Calculated properties

- BaAl$_2$Si$_2$O$_8$ (space group P-3m1): HSE06 computed bandgap 6.0 eV
- ScPdAs (space group P-62m): HSE06 computed bandgap 0.0 eV
- RbNaSnF6 (space group P-31c): HSE06 computed bandgap 7.9 eV
- Hf$_2$TiNi$_2$Pd$_2$P$_4$ (space group Pm): HSE06 computed bandgap 0.0 eV
- ZnInCrSe$_4$ (space group Imma): HSE06 computed bandgap 1.6 eV
- Sr$_2$SnBiP (space group P2$_1$/m): HSE06 computed bandgap 0.6 eV
- CaP (space group P-62m): r²SCAN computed bandgap 0.6 eV
- La$_2$Rh$_3$Al$_9$ (space group C2/c): r²SCAN computed bandgap 0.0 eV
- CaIrPt (space group Imma): r²SCAN computed bandgap 0.0 eV
- CaMn3N3 (space group P21/m): HSE06 computed bandgap 0.0 eV
- Na$_2$BaGdF$_8$ (space group I-4m2): r²SCAN computed bandgap 0.0 eV
- YPSe (space group Pnma): HSE06 computed bandgap 0.3 eV
- Y$_8$Ge$_3$SeS$_4$ (space group R-3m): r²SCAN computed bandgap 0.0 eV
- RbLi2PuBr6 (space group R3): r2SCAN+rVV10 computed bandgap 1.1 eV
- AcNpTiO$_6$ (space group P312): HSE06 computed bandgap 2.9 eV
- La$_4$Pd$_2$In$_5$ (space group P2/m): r²SCAN computed bandgap 0.0 eV